| crystal | symmetry | case | theory | remark | result |
|---|---|---|---|---|---|
| reaction RuCp2* → Ru(cyclo[CCHCHCHCH])(Cp)* + H* on Ru(10-15) precovered with 11.8 H per nm² | - | in-plane cell area 1.69 nm² | optB88-vdW//rev-vdW-DF2 | the same calculation in rev-vdW-DF2 missed its lab check on clean surfaces' barriers; it binds differently on the clean surface | coverage-induced shift of the transition-state energy from its clean-surface value, both relative to the gas phase 1.70 eV |
| bare ZrN(100) | - | ordered monolayer of the carboxylic acid C5H10O2 (R-COOH → RCOO* + ½ H2, R = butyl), 4.77 molecules per nm², 1 per cell | BEEF-vdW on rev-vdW-DF2 geometries | this kind of calculation missed its lab check; such changes were mostly too negative | ΔΦ 0.24 eV |
| a-In–Ga–Zn–O with cation ratio In:Ga:Zn = 1:2:1 | - | In atom (bonded to 5 O; 3.81 Å from the defect) at interstitial H (charge -1; as a hydroxyl; nearest metals Ga at 2.3 Å, Ga at 2.3 Å, Zn at 2.8 Å, Zn at 3.0 Å and In at 3.0 Å) | r2SCAN | not checked against measurements; a learned potential made the glass; metals trap two of the electrons, and in HSE06 such forms are almost never as stable as charge +1; includes a lasting rearrangement of the glass; without the cell's charged background, about 0.2 eV higher per unit of positive charge; with the core hole its sign may differ | ΔE_B(In 1s, initial state) with respect to the pristine-film In average -0.06 eV; defect-induced initial-state shift in the In 1s binding energy of the same atom -0.29 eV |
| polar orthorhombic (Pca21) Hf₀.₅Zr₀.₅O₂ with Y on 12.5% of the cation sites and compensating vacancies on 3.12% of the O sites | - | -2% biaxially strained (111) film, disorder represented by a single Hf₁₄Zr₁₄Y₄O₆₂ SQS, concerted polarization flip along the tetragonal pathway | HSE06 on r²SCAN+rVV10 geometries | not checked against measurements; the tetragonal structure is distorted; the reversed state isn't stable | kinetic barrier to reach the tetragonal polymorph 27.1 meV per formula unit |
| hydroxylated wurtzite ZnO(0001) (5.6 bridging OH/nm²) | - | intact adsorbed Si2H6, θ = 0.92 nm⁻² | r²SCAN on r²SCAN+rVV10 geometries | the slab has an unscreened polarization field; at best metastable, as a reacted form is lower; a bond of the surface opens | adsorption-induced vacuum level shift ΔE_vac (relative to the surface without adsorbate) 1.16 eV |
| elementary step SiHF* → SiF* + H* at the Co/Si-terminated (110) surface of CoSi₂ | - | - | r²SCAN+rVV10//rev-vdW-DF2 | the same calculation in rev-vdW-DF2 missed its lab check | intrinsic activation energy of the surface step, from the adsorbed reactant 0.12 eV |
| α-cristobalite SiO₂(101) slab with single (Q3) silanols at a coverage of 4.9 nm⁻² | - | N atom (in C4H12NOSi; bonded to H, C and Si; accepting an H bond from O, donating an H bond to O) of the adsorbed product of the step O-SiH2(NHtBu)* + OH → O-SiH(NHtBu)(OH)* + H (earlier: SiH2(NHtBu)2 binds at O-H and loses NHtBu as tBuNH2), θ = 0.61 nm⁻² | r²SCAN+rVV10 | the product may have lower forms | bond length d(N-H) 1.02 Å; bond length d(N-C) 1.49 Å; bond length d(N-Si) 1.74 Å; H···acceptor distance of the hydrogen bond accepted from O 1.70 Å; r(H···O) as hydrogen-bond donor 2.16 Å; z − z(top heavy atom of the adsorbate-free surface) 1.3 Å |
| a-GaZnO (Ga:Zn = 1:5) | - | hydroxyl's O at interstitial H (charge -1; with two electrons trapped on metals) | r²SCAN ΔSCF | a learned potential made the glass; without the cell's charged background, about 0.2 eV higher per unit of positive charge; some sites may ionize in a larger cell; most sites include a lasting rearrangement of the glass; most sites are probably less stable than at charge +1 | average O 1s binding energy shift of 30 sites with respect to the O average in the defect-free film 1.11 eV; O 1s chemical shift with respect to the average O 1s binding energy in the defect-free film, lowest of 30 sites 0.43 eV; O 1s core-level shift (CLS) from the mean O 1s BE of the defect-free film, maximum across 30 sites 1.95 eV; average O 1s BE shift for the 5 sites with 1 Ga and 1 Zn nearest neighbors (vs. the O mean in the defect-free film) 1.07 eV; average O 1s BE shift for the 3 sites with 1 Ga and 2 Zn nearest neighbors (vs. the O mean in the defect-free film) 1.44 eV; avg. ΔBE(O 1s) (20 sites bonded to 3 Zn, vs. mean O BE of the defect-free film) 1.12 eV |
| Si(100)-(2×1):F with F–Si–Si–F dimers | - | C atom (in C8H24N4Zr; bonded to 3 H and N; one of 8 alike) of reacted Zr(NMe2)4 (split into C4H12F2N2Zr (with F2 from the slab, with no bond to the surface) and 2 × C2H6N (on Si)), θ = 0.85 nm⁻² | PBEsol ΔSCF on r²SCAN+rVV10 geometries | its lab check passed, but had no case like this; other products may be lower | BE(C 1s) relative to E_vac of the surface prior to adsorption (single-line experimental calibration) 290.94 eV |
| monolayer of WSe2 | - | one impact of a neutral 25 eV Ar atom, incident along the normal, aimed at a point 0.1 Å from the highest W atom, on a line that passes 1.84 Å from Se at the top and 1.87 Å from Se at the top, slab at 0 K | r²SCAN molecular dynamics | one trajectory, not a mean | max. Ar depth relative to the highest host atom (positive below, negative above) -0.18 Å; projectile–Se distance of closest approach 2.03 Å; projectile–W distance of closest approach 1.91 Å; maximum Se recoil energy in the slab 2.83 eV; maximum W recoil energy in the slab 2.29 eV |
| gas-phase ligand exchange via proton transfer Rh(CH₂CHCH₂)(CO)₂ + CH₃C(O)OH → Rh(CH₃C(O)O)(CO)₂ + CH₃CHCH₂ | - | - | ωB97X-D3(BJ) | - | length of the reacting Rh–C bond in the first reactant 2.17 Å; MBO of the reacting Rh–C bond in reactant 1 1.51; q_Hirshfeld(Rh) in the first reactant 0.16 e; reacting H-O bond distance in reactant 2 0.97 Å; H–O Mayer bond order in the second reactant (reacting bond) 0.95 |
| hydroxylated α-Al₂O₃(0001) surface with 15.3 bridging OH groups per nm² | - | surface O atom (bonded to H and 2 Al, and to Mg of the adsorbate; 0.1 Å above the adsorbate-free surface's top heavy atom) beside the adsorbed product of the step O-H* + O-Mg(C5H5)* → (O)2Mg* + CpH (earlier: MgCp2 binds at O-H and loses Cp as CpH), θ = 0.73 nm⁻² | r²SCAN ΔSCF on r²SCAN+rVV10 geometries | its lab check passed, but had no case like this; the product may have lower forms | BE(O 1s) relative to E_vac of the surface prior to adsorption (single-line experimental calibration) 536.69 eV; XPS chemical shift of O 1s from the substrate component 2.45 eV; O 1s BE shift from the substrate line (initial-state part only) 1.52 eV; final-state term of ΔE_B(O 1s) relative to the substrate peak 0.93 eV |
| rutile TiO₂ | - | Mn(Ti), charge -1, spin 2, about D2h symmetry, nucleus: Ti with 6 O at 1.89 to 2.00 Å, 2.9 Å from the atom with the most spin, mean of 2 alike | DD-PBE0 on HSE06 geometries | - | atomic spin population (Voronoi partitioning) 0.025 electrons |
| a-In–Ga–Zn–O with cation ratio In:Ga:Zn = 4:2:3 | - | O atom (bonded to 2 In, 1 Ga and 1 Zn; 3.04 Å from the defect) at an O vacancy (charge 0; the missing O was bonded to 1 In, 1 Ga and 1 Zn; nearest metals Ga at 1.7 Å, Zn at 1.9 Å, In at 2.4 Å, Zn at 3.0 Å and Zn at 3.5 Å) | LAK on r²SCAN geometries | such values missed their lab check; a learned potential made the glass | ¹⁷O quadrupolar coupling constant C_Q 2.62 MHz |
| HfO₂(1̄11) (monoclinic, clean surface) | - | band of the antisymmetric Hf-O stretch of O bonded to two Hf (one mode per cell) at the reacting site after the step HfCl3* → HfCl2* + Cl* (earlier: HfCl4 dissociates at its bond to Cl), in-plane cell area of 1.3 nm² | r²SCAN+rVV10 | such values missed their lab check in r2SCAN+rVV10; the product may have lower forms | harmonic normal-mode frequency 768 cm-1 |
| interstitial H near the interfaces of the ZrO₂/SiO₂ stack on Si(001) | - | 0.7 Å into the amorphous SiO2 from interface 2, the first interface of SiO2 with ZrO2, bonded to 1 O at charge +1, bonded to 1 Zr at charge -1, Fermi level at the VBM of Si, against H2 molecules | HISS | one site in one model; not checked against measurements | formation energy of the +1 charge state -0.68 eV |
| amorphous Ga₂O₃ (a-Ga₂O₃) | - | H atom (neighbours Ga at 1.52 Å (which has 4 O); nearest O at 2.35 and 2.52 Å) at an O vacancy with one H 2.5 Å away (charge 0; as H on metal; the missing O was bonded to 3 Ga; the metals nearest to the vacant site are Ga at 1.8 Å, Ga at 1.8 Å, Ga at 2.5 Å, Ga at 3.1 Å and Ga at 3.4 Å) | HSE06 on r²SCAN geometries | not checked against measurements; a learned potential made the glass; this form is never the stable one in HSE06 | ¹H Fermi contact hyperfine coupling 24.9 MHz; principal hyperfine parameter A_ii of ¹H (smallest in magnitude) 22.5 MHz; ¹H hyperfine coupling tensor principal component (intermediate in magnitude) 23.5 MHz; principal hyperfine parameter A_ii of ¹H (largest in magnitude) 28.7 MHz |
| β-Si₃N₄ | P6₃/m, No. 176 | Si(N)-Si(N) associate, charge +1, spin 1/2, on the N site with 3 Si at a mean 1.73 Å and the N site with 3 Si at a mean 1.73 Å, about C3 symmetry, nucleus: N with 3 Si at 1.78 Å, 5.29 Å from the atom with the most spin | r²SCAN on HSE06 geometries | this charge is never the stable one | C_Q(¹⁴N) -1.38 MHz; atomic spin population (Voronoi partitioning) 0.066 electrons |
| MoO(OH)Br₂* + H* → MoOBr₂* + H₂O* on Mo/Si-terminated tetragonal MoSi₂(110) | - | - | r²SCAN+rVV10//rev-vdW-DF2 | this method puts whole depositions too far uphill | ΔE of reaction with adsorbates at infinite separation 0.32 eV |
| 4H-SiC | P6₃mc, No. 186 | Ga(Si)-O(C) associate, 4H polytype, charge 0, spin 1/2, on the hexagonal site of Si and the quasi-cubic site of C, about C1 symmetry, nucleus: Si with 4 C at 1.88 to 1.90 Å, 2.88 Å from the atom with the most spin | HSE06 | the isotropic part lacks core polarization | A_iso(²⁹Si) -51.9 MHz; anisotropic HF interaction constant b for ²⁹Si (defined by A∥ = a + 2b) -2.04 MHz |
| clean NbN(100) surface after uptake of 2.6 H atoms/nm² | - | removal of one surface atom as NbH(g), surface area of 0.78 nm² per cell | RPBE//r²SCAN+rVV10 | not checked against measurements; an upper bound | removal energy of the most easily removed site found, with surface species providing any ligands 7.25 eV |
| thermal MoO₂Br₂/N₂H₄ ALD of Mo₂N on β-Mo₂N(001) with Mo/N termination | - | doses: 10 Pa for 2 s then 100 Pa for 10 s, with 5 s purges | a mean-field microkinetic model on rev-vdW-DF2 (worse than guessing on published processes) | this model missed its lab check; the model lacks some of a nitride's states, so a lack of growth may be false; saturation is unsure, as dense layers rebuild the surface; by-products leave only because the model's crowding weakens their binding; self-limited growth, off the film's composition | net GPC (Mo, 400 °C) 1.9 atoms/nm²; net GPC (N, 400 °C) 1.9 atoms/nm² |
| rutile GeO₂ (P42/mnm) containing 1.5×10²¹ cm⁻³ substitutional F on O sites (2.08% site fraction) | - | neutral dopants arranged periodically, fixed undoped r2SCAN cell, without spin-orbit interaction | TASK on r²SCAN geometries | not checked against measurements | computed undoped host band gap 3.386 eV |
| all-amorphous Al₂O₃-on-InGaZnO₄ stack | - | added F atom (bonded to 2 Al at 1.76 to 1.98 Å with an angle of 113°; 4.2 Å into the amorphous Al2O3 from the interface) at an O vacancy with added 2 F (charge 0; 5.6 Å into the amorphous Al2O3 from the interface) in a stack | PBEsol ΔSCF on HSE06 geometries | atoms' shifts narrowly missed their lab check; one small model of the interface | core-level F 1s binding energy (on a scale that puts the mean O 1s line of the amorphous Al2O3 at 531 eV, calibrated to one measured line of each element) 685.81 eV |